| Crystal | System | Method | Remark | Harmonic vibrational wavenumber ν̃ [1/cm] |
|---|---|---|---|---|
| α-cristobalite SiO2(101) surface with 4.9 single silanol groups per nm² | band of the torsion of OH bonded to Hf (one mode per cell) at the reacting site after the step O-Hf(OMe)3* + H2O → O-Hf(OH)(OMe)2* + MeOH (earlier: Hf(OMe)4 monomer binds at O-H and loses OMe as MeOH), 1.6 nm² supercell | rev-vdW-DF2 | such values missed their lab check in r2SCAN+rVV10; the product may have lower forms; less sure, as it couples to atoms that were held | 430 |